Computed values

gaseous Si(nPr)(OMe)2⁻, singlet, anion of: dimethoxo(propyl)silicon by ωB97X-D3(BJ) -> silicon–carbon distance (centre to ligand) 1.948 angstrom, silicon–oxygen distance (centre to ligand) 1.748 angstrom, smallest C–Si–O valence angle 93 degrees, largest ∠C–Si–O 100 degrees, angle O-Si-O 100 degrees
gaseous Si(iPr)Cl2, name: dichloro(isopropyl)silicon by ωB97X-D3(BJ) -> silicon–carbon distance (centre to ligand) 1.883 angstrom, silicon–chlorine distance (centre to ligand) 2.059 angstrom, carbon–silicon–chlorine angle 109 degrees, angle Cl-Si-Cl 108 degrees
gaseous SiMe3(NHSiMe3) by PBE0-D3(BJ) -> central-atom-to-ligand Si-C distance 1.874 angstrom, central-atom-to-ligand Si-N distance 1.733 angstrom, intrinsic atomic orbital (IAO) charge of the central Si atom 1.30 e, Bader partial charge on the Si centre 2.94 e
first transition state in the aqueous cleavage of the Si-C bond of SiF-CH2 at a corner of the cage Si4(CH2)6, whose other corners bear H (a cluster model of SiC) by HF, 3 further explicit waters, etchant at 1 mol/L, associative path; at this point: Si-F forms and 2 H transfers by B3LYP-D4/C-PCM (remark: a structure keeps a stray imaginary mode) -> silicon–carbon separation along the bond to the leaving group 1.968 angstrom, imaginary frequency magnitude 103 cm-1, silicon–fluorine separation along the forming bond 1.816 angstrom, entering group–reaction centre–leaving group angle 167 degrees
gaseous SiMe(OH)3 by PBE0-D3(BJ) -> central-atom-to-ligand Si-C distance 1.846 angstrom, shortest centre–ligand Si–O bond length 1.638 angstrom, longest Si-O bond length, centre to ligand 1.648 angstrom, intrinsic atomic orbital (IAO) charge of the central Si atom 1.72 e, Bader partial charge on the Si centre 3.18 e
the transition state in the aqueous cleavage of the Si-C bond of Si(OH)3-CH2SiH3 (a cluster model of SiC or SiCO) by water, no further explicit waters, etchant at 1 mol/L, direct path with no adduct; at this point: Si-O forms, Si-C breaks and H transfer by B3LYP-D4/C-PCM -> silicon–carbon separation along the bond to the leaving group 2.075 angstrom, imaginary frequency magnitude 1350 cm-1, silicon–oxygen separation along the forming bond 1.910 angstrom, entering group–reaction centre–leaving group angle 79 degrees
product complex of the gas-phase reaction Al(CH3CH(CH3)O)(CH3)2 + Si(NH2)4 → Al(CH3CH(CH3)O)(CH3)(NH2) + Si(CH3)(NH2)3, singlet; second reactant: a molecular model of an amino group; surface modeled: silicon nitride by ωB97X-D3(BJ) -> separation of the silicon and carbon atoms between which the reaction forms a bond 1.86 angstrom, Mayer bond order of the Si–C bond formed in the reaction 1.17
gaseous SiMe3(dmae), dmae: 2-dimethylaminoethoxo by PBE0-D3(BJ) -> central-atom-to-ligand Si-C distance 1.870 angstrom, central-atom-to-ligand Si-O distance 1.656 angstrom, central-atom-to-ligand Si-N distance 3.460 angstrom, intrinsic atomic orbital (IAO) charge of the central Si atom 1.39 e, Bader partial charge on the Si centre 2.97 e
gaseous Si(iPr)F2⁺, singlet, cation of: difluoro(isopropyl)silicon by ωB97X-D3(BJ) -> silicon–carbon distance (centre to ligand) 1.824 angstrom, silicon–fluorine distance (centre to ligand) 1.544 angstrom, smallest C–Si–F valence angle 123 degrees, largest ∠C–Si–F 124 degrees, angle F-Si-F 113 degrees
transition state of the gas-phase ligand exchange In(CH3)3 + SiH3N(CH3)2 → In(N(CH3)2)(CH3)2 + SiH3CH3, reaction path with 2S+1 = 1 by ωB97X-D3(BJ) -> interatomic distance R(Si-C) of the incipient bond 2.17 angstrom, MBO(Si···C) for the bond being formed 0.69
second transition state in the aqueous cleavage of the Si-C bond of Si(CH3)3-CH3 (a cluster model of a low-k organosilicate) by HF, 3 further explicit waters, etchant at 1 mol/L, direct path with no adduct; at this point: Si-F forms and Si-C breaks by B3LYP-D4/C-PCM -> silicon–carbon separation along the bond to the leaving group 2.699 angstrom, imaginary frequency magnitude 100 cm-1, silicon–fluorine separation along the forming bond 2.795 angstrom, entering group–reaction centre–leaving group angle 68 degrees
the first transition state in the aqueous cleavage of the Si-C bond of Si(OH)2F-CH3 (a cluster model of a low-k organosilicate) by HF, 3 further explicit waters, etchant at 1 mol/L, associative path; at this point: Si-F forms and H transfer by B3LYP-D4/C-PCM -> silicon–carbon separation along the bond to the leaving group 1.856 angstrom, imaginary frequency magnitude 153 cm-1, silicon–fluorine separation along the forming bond 2.149 angstrom, entering group–reaction centre–leaving group angle 86 degrees
gaseous Si(CH2SiMe3)F3, name: trifluoro(trimethylsilylmethyl)silane by ωB97X-D3(BJ) -> silicon–carbon distance (centre to ligand) 1.817 angstrom, silicon–fluorine distance (centre to ligand) 1.587 angstrom, smallest C-Si-F angle (at the central atom) 112 degrees, largest C-Si-F angle (at the central atom) 113 degrees, smallest F-Si-F angle (at the central atom) 106 degrees, largest F-Si-F angle (at the central atom) 107 degrees
second transition state in the aqueous cleavage of the Si-C bond of Si(OSiH3)3-CH3 (a cluster model of a low-k organosilicate) by two HF, 3 further explicit waters, etchant at 1 mol/L, its parts already together, associative path; at this point: Si-C breaks and 2 H transfers by B3LYP-D4/C-PCM -> silicon–carbon separation along the bond to the leaving group 2.064 angstrom, imaginary frequency magnitude 1036 cm-1
first intermediate in the aqueous cleavage of the Si-C bond of Si(OH)3-C(SiH3)3 (a cluster model of SiC or SiCO) by HF2⁻, 3 further explicit waters, etchant at 1 mol/L, associative path; at this point: adduct by B3LYP-D4/C-PCM -> silicon–carbon separation along the bond to the leaving group 1.907 angstrom, new Si–F bond length 1.769 angstrom, entering group–reaction centre–leaving group bond angle 91 degrees
gaseous Si(iBu)4 by PBE0-D3(BJ) -> central-atom-to-ligand Si-C distance 1.893 angstrom, intrinsic atomic orbital (IAO) charge of the central Si atom 1.09 e, Bader partial charge on the Si centre 2.80 e